An In atom (bonded to 5 O at 2.06 to 2.19 Å) in amorphous In-Ga oxide (In:Ga = 1:2) (defect-free, quenched sample 5) was studied in HSE06 on r2SCAN geometries (remark: such values missed their lab check, which had only other elements; a learned potential made the glass), where its ¹¹⁵In quadrupolar coupling constant C_Q equals -179 MHz.
Within HSE06 on r2SCAN geometries, an In atom (bonded to 6 O at 2.08 to 2.23 Å) in non-crystalline In-Ga oxide of metal composition In:Ga = 1:5 (defect-free, quenched sample 4) (remark: such values missed their lab check, which had only other elements; a learned potential made the glass) is found to have a ¹¹⁵In quadrupolar coupling constant C_Q of 163 MHz.
An In atom (bonded to 5 O; 2.91 Å from the defect) at an O vacancy holding two H (charge 0; as two H on metals; the missing O was bonded to 3 In; nearest metals In at 2.1 Å, In at 2.2 Å, In at 2.2 Å, In at 3.0 Å and In at 3.4 Å) in amorphous In-Ga-Zn-O (In:Ga:Zn = 4:1:1) was studied in r²SCAN (remark: such values missed their lab check, which had only other elements; a learned potential made the glass; the sign means little, as η is near 1), where its ¹¹⁵In quadrupolar coupling constant C_Q equals 165 MHz and its asymmetry parameter η of the electric field gradient tensor equals 0.94.
Within r²SCAN, an In atom (bonded to 6 O at 2.04 to 2.39 Å) in non-crystalline In-Zn oxide of metal composition In:Zn = 5:1 (defect-free, quenched sample 5) (remark: such values missed their lab check, which had only other elements; a learned potential made the glass) is found to have a ¹¹⁵In quadrupolar coupling constant C_Q of -324 MHz and an asymmetry parameter η of the electric field gradient tensor of 0.58.
An In atom (bonded to 5 O; 3.14 Å from the defect) at interstitial H (charge +1; as a hydroxyl; nearest metals Ga at 2.5 Å, In at 2.7 Å, Zn at 2.8 Å, Ga at 3.1 Å and In at 3.1 Å) in amorphous In-Ga-Zn-O (In:Ga:Zn = 3:2:1) was studied in HSE06 on r2SCAN geometries (remark: such values missed their lab check, which had only other elements; a learned potential made the glass; includes a lasting rearrangement of the glass), where its ¹¹⁵In quadrupolar coupling constant C_Q equals 279 MHz.
An In atom (bonded to 5 O; 2.52 Å from the defect) at interstitial H (charge -1; as a hydroxyl; nearest metals Ga at 2.4 Å, In at 2.5 Å, In at 2.6 Å, In at 2.6 Å and In at 2.9 Å) in non-crystalline In-Ga oxide of metal composition In:Ga = 2:1 was studied in HSE06 on r2SCAN geometries (remark: such values missed their lab check, which had only other elements; a learned potential made the glass; it may ionize in a larger cell; metals trap two of the electrons, and in HSE06 such forms are almost never as stable as charge +1), where its ¹¹⁵In quadrupolar coupling constant C_Q equals 201 MHz.
An In atom (bonded to 6 O; 3.96 Å from the defect) at an O vacancy with one H 3.5 Å away (charge -1; as H on metal; the missing O was bonded to 3 In and 1 Zn; the metals nearest to the vacant site are In at 1.9 Å, In at 2.2 Å, In at 2.2 Å, In at 2.4 Å and Zn at 2.9 Å) in amorphous In-Ga-Zn-O (In:Ga:Zn = 4:2:3) was studied in LAK on r2SCAN geometries (remark: such values missed their lab check, which had only other elements; a learned potential made the glass; it may ionize in a larger cell; metals trap two of the electrons, and in HSE06 such forms are almost never as stable as charge +1), where its ¹¹⁵In quadrupolar coupling constant C_Q equals 220 MHz.
An In atom (bonded to 6 O; 3.93 Å from the defect) at an O vacancy (charge +2; the missing O was bonded to 4 Zn; nearest metals Zn at 2.0 Å, Zn at 2.4 Å, Zn at 2.8 Å, Zn at 2.8 Å and Zn at 3.1 Å) in non-crystalline In-Zn oxide of metal composition In:Zn = 1:2 was studied in r²SCAN (remark: such values missed their lab check, which had only other elements; a learned potential made the glass; includes a lasting rearrangement of the glass), where its ¹¹⁵In quadrupolar coupling constant C_Q equals -104 MHz and its asymmetry parameter η of the electric field gradient tensor equals 0.60.